Q: What does r²SCAN with a full core hole give for an O atom (of a hydroxyl; neighbours Ga at 1.84 Å (which has 4 O), In at 2.12 Å (5 O); H at 1.042 Å; 1.04 Å from the defect) at interstitial H (charge +1; as a hydroxyl; nearest metals Ga at 2.3 Å, In at 2.7 Å, In at 2.8 Å, Ga at 2.8 Å and In at 3.0 Å) in amorphous InGaZnO4 (1 eV broadening, energy scale calibrated to ZnO's measured peak) (remark: not checked against measurements; a learned potential made the glass)?
A: The peak cross-section of the O K-edge absorption (1st of 2 peaks) is 0.88 Mb and the peak cross-section of the O K-edge absorption (2nd of 2 peaks) is 1.46 Mb.

Task: estimate the r²SCAN with half a core hole result for an O atom (neighbours Zn at 2.01 Å (which has 4 O), Zn at 2.03 Å (4 O), In at 2.14 Å (5 O), In at 2.22 Å (5 O)) in amorphous oxide with a metal composition of In:Ga:Zn = 1:1:4 (quenched, defect-free, sample ID 1, 1 eV broadening applied, energy calibrant: measured ZnO peak) (remark: not checked against measurements; a learned potential made the glass).
Answer: peak cross-section of the O K-edge absorption (the only peak) 1.37 Mb